DFT results

MACE-MPA-0 (machine-learned potential) predicts that Ta8V8Fe5Co3 intermetallic (#89) has a heat of formation of -0.08 eV per atom. r2SCAN gives Ni substituting for Pt (NiPt) in Ir2Pt intermetallic (#164) (1 out of 9) a lattice parameter along the a axis of 2.734 Å, a unit-cell parameter c of 6.677 Å, an average distance from the impurity site to the 12 nearest atoms of 2.715 Å and a ΔV_atom/V_atom of -1.072 %.